rutile SnO₂ (No. 136), Oᵢ center, charge 0, atom: O with 3 Sn at 2.05 to 2.10 Å and 1 O at 2.56 Å, 2.6 Å from the defect | r²SCAN ΔSCF (remark: such values missed their lab check) | O 1s BE shift vs. pristine crystal -0.19 eV | O 1s initial-state CLS vs. defect-free bulk -0.16 eV | screening contribution to the O 1s binding-energy shift with respect to the pristine crystal -0.03 eV
Ir(111), with a quarter layer of O in fcc hollows (2×2), O atom (in C6H15O3Si; bonded to C and Si; one of 2 alike) of reacted Si(OEt)4 (split into C6H15O3Si (on Ir and O) and C2H5O (on Ir)), coverage 0.98 per nm² | PBEsol ΔSCF on r²SCAN+rVV10 geometries (remark: not checked against measurements; other products may be lower) | core-level O 1s binding-energy shift (relative to O bonded to C and Si in gaseous Si(OEt)4, after adding the adsorbate-free surface's work function) -0.45 eV